DFT results

Formula  Space group  Method  E_form [eV atom⁻¹]
Re2Rb3NCl10  I4/mmm, #139  r²SCAN+rVV10  -1.48